With GGA-PBEsol, we obtain for Mg at the Σ5 symmetric tilt grain boundary with [001] tilt axis and (310) GB plane in bcc W (one solute atom per 0.79 nm²) (remark: the same calculation in r2SCAN missed its lab check) an energy change on moving the solute from a substitutional site in bulk W to the most stable segregation site of -0.23 eV.